DFT results

Task: estimate the r2SCAN result for BaF6NaSc in P-31c.
Answer: formation energy -3.96 eV atom⁻¹

Q: What does r2SCAN give for InY3 in P6_3/mmc?
A: The formation energy is -0.35 eV atom⁻¹.

Q: What does r2SCAN give for Y2IrCu2 in C2/c?
A: The formation energy is -0.46 eV atom⁻¹.

Task: estimate the r2SCAN result for Cu2IrO6 in Pnnm.
Answer: formation energy -0.56 eV atom⁻¹

Q: What does r²SCAN+rVV10 give for BrSeSr in Cmce?
A: The formation energy is -1.96 eV atom⁻¹.

Q: What does r2SCAN give for AlLa4Sn3 in Pmm2?
A: The formation energy is -0.82 eV atom⁻¹.

Q: What does r²SCAN+U give for alpha-manganous sulfate?
A: The formation energy is -1.85 eV atom⁻¹.
Measurements on it find a formation enthalpy of -254.18 kcal/mol (298 K, calorimetry).

Task: estimate the r²SCAN+rVV10 result for Cu2PuRb2Te4 in C2/m.
Answer: formation energy -0.92 eV atom⁻¹

Q: What does r2SCAN give for CTiZr in C2/m?
A: The formation energy is -0.70 eV atom⁻¹.

Task: estimate the r2SCAN result for F6Sn2Sr in C2/c.
Answer: formation energy -3.00 eV atom⁻¹

Task: estimate the r²SCAN+rVV10 result for Rb2TlCu2Cl6 in P-1.
Answer: formation energy -1.37 eV atom⁻¹

Q: What does r2SCAN give for AlCoGa in Pnma?
A: The formation energy is -0.26 eV atom⁻¹.

Q: What does r²SCAN+U give for K3NpO8Ti2 in P-3m1?
A: The formation energy is -2.85 eV atom⁻¹.

Q: What does r2SCAN give for FeH5Zr2 in P4/ncc?
A: The formation energy is -0.42 eV atom⁻¹.

Q: What does r2SCAN give for Nb2Te4V in C2/m?
A: The formation energy is -0.58 eV atom⁻¹.

Q: What does r2SCAN give for magnesium metagermanate (MgGeO3) in Pmma?
A: The formation energy is -2.27 eV atom⁻¹.
When MgGeO3 (phase not stated) is measured, the formation enthalpy is -1208.3 kJ/mol (298 K).